DFT results

Hg4ZnSe5 (space group R3m) / PBEsol / volume per atom: 27.5 Å³/atom
VSe2 (space group P-3m1), sheet, 1 layer / LDA (remark: not the ground state; doubtful) / magnetic moment per atom: 0.03 μB/atom
Sc4AlN5 (space group I4/mmm), (110) surface, 8.9 Å film / PBE / E_vac − E_CBM: 3.13 eV
(11-20)-oriented C2SiZr surface (space group R3m, no. 160), 4.9-Å-thick slab / optB88-vdW (remark: doubtful: it includes the strain energy of another functional's geometry) / γ_surf: 1.87 J/m^2
ordered Al0.75Ga0.25N (space group Pm-3m, no. 221) / PBEsol / average high-frequency dielectric constant: 5.791 / orientationally averaged refractive index in the long-wavelength limit: 2.406 / birefringence (ne − no): 0.000
(11-20)-oriented LaNdO3 surface (space group P3m1, no. 156), 3.8-Å-thick slab / LDA / highest spin magnetic moment among all atomic sites: 2.822 Bohr magnetons
Al2As4Ga3Sb (space group Cm, no. 8), arsenic-site phosphorus (PAs) (site 2 of 4), site fraction 1/12 / PBE (remark: doubtful: it includes the strain energy of another functional's geometry) / substitution energy: -0.08 eV
GePb2S4Sn (space group Pm, no. 6), two-dimensional crystal, 1L nanosheet / rev-vdW-DF2 / E_form: -0.47 eV/atom
(11-20)-oriented wurtzite AlAs surface, 6.1-Å-thick slab / HSE06 / calculated Eg: 1.66 eV; vs experimental value: bulk AlAs (F-43m): band gap 2.16 eV (approximate)
MoSSe, sheet / revTPSS (remark: doubtful) / ionization energy: 5.34 eV
AuPb2Sn2 (space group Aea2, no. 41) / PBEsol / E_form: -0.05 eV/atom
S5SeTiZr (space group Pm, no. 6) / vdW-DF-cx (remark: doubtful) / me*: 0.77 mₑ
(110)-oriented Cu3NiRu surface (space group I4mm, no. 107), 5.3-Å-thick slab / PBEsol / calculated Eg: 0.00 eV
(001)-oriented Si4TiV surface (space group P2/c, no. 13), 8.1-Å-thick slab / r²SCAN / average DOS within approximately ±0.2 eV of the Fermi level: 0.583 states/eV per atom
WMoO6 (space group P21/m) / rev-vdW-DF2 / calculated largest spacing between adjacent energy levels near the Fermi level: 1.089 eV / calculated E_LUMO − E_HOMO: 1.089 eV
C14 Al2Hf (space group P6_3/mmc, no. 194), neutral interstitial boron atom (B_i), 36-atom simulation cell, Al-rich chemical potentials / MACE-MPA-0 (machine-learned potential) / E_form: 1.96 eV
Heusler Ni2MnSn (space group Fm-3m), (110) surface, 8.4 Å film / PBEsol / average DOS within approximately ±0.2 eV of the Fermi level: 0.626 states/eV per atom / spin polarization around the Fermi energy: -31.24 % / highest spin magnetic moment among all atomic sites: 3.783 Bohr magnetons
(110)-oriented body-centered tetragonal OZn surface, 17.6-Å-thick slab / PBEsol / γ_surf: 1.02 J/m^2
ordered WS1.5Se0.5 (space group P3m1, no. 156), tungsten-site vanadium (site 2 of 4), 8.33% V substitution / PBE+D3(BJ) (remark: doubtful) / cell spin magnetic moment: 0.171 Bohr magnetons / highest spin magnetic moment among all atomic sites: 0.084 Bohr magnetons
MoO9TeW (space group P3m1, no. 156) / PET-OMAD-S (machine-learned potential) / highest Γ-point phonon frequency of the simulation cell: 1004 1/cm
AgSeTl (space group Pnma, no. 62), selenium-site antimony (SbSe), site fraction 1/8 / LDA (remark: doubtful) / cell spin magnetic moment: 0.006 Bohr magnetons / highest spin magnetic moment among all atomic sites: 0.002 Bohr magnetons
ordered In0.2Ga0.8As (space group R3m, no. 160), gallium-site mercury (HgGa) (site 1 of 4), site fraction 1/16 / PBEsol / substitution energy: 1.31 eV
BaO6SrTiZr (space group Pmmm, no. 47) / SevenNet-0 (machine-learned potential) / volume per atom: 13.9 Å³/atom
(11-20)-oriented ordered Mg0.5Zn0.5O surface (space group P-6m2, no. 187), 3.5-Å-thick slab / LDA / calculated Eg: 1.56 eV; vs experimental value: Mg0.5Zn0.5O (alloy): band gap 4.5 eV (film)
zinc-blende GaAs (space group F-43m), (110) surface, 6.0 Å film / PBE+SOC / E_vac − E_CBM: 4.64 eV; vs experimental value: electron affinity 4.07 eV (single crystal, (110) face, photoelectric threshold minus gap)
S6SnTaTi (space group R3, no. 146), two-dimensional crystal, layer count 2 / r²SCAN+D3(BJ) (remark: doubtful) / work function: 5.70 eV
N5Ta4 (space group I4/m, no. 87), neutral tantalum vacancy defect (VTa), 36-atom simulation cell, Ta-rich chemical potentials / PET-MAD-S 1.6 (machine-learned potential) / E_form: 1.95 eV
Al2InN4Sc (space group I-4, no. 82), indium-site tin (SnIn), -1% (001) epitaxial strain, dopant fraction 1/4 / PBEsol / unit cell dimension a: 4.640 Å / cell parameter along the c axis: 9.241 Å / ⟨dNN⟩ (dopant site, 4-fold coordination): 2.139 Å / volume change per atom: 0.473 %
zinc blende MnN (space group F-43m, no. 216), nitrogen-site oxygen (ON), site fraction 1/16 / r²SCAN+rVV10 (remark: doubtful: it includes the strain energy of another functional's geometry) / substitution energy: -3.43 eV
InGaN2 (space group P3m1), neutral N-on-Ga antisite, 36-atom cell, from the pure elements / PBE (remark: doubtful: it includes the strain energy of another functional's geometry) / E_form: 6.07 eV
CuPt-ordered In2PAs (space group R3m) / HSEsol / calculated Eg: 0.72 eV
(11-20)-oriented ferroelectric LiO3Ta surface, 7.7-Å-thick slab / PBE0@PBE / calculated lowest direct bandgap: 5.645 eV; vs experimental value: bulk LiO3Ta (R3c): smallest direct gap 4.9 eV (298 K)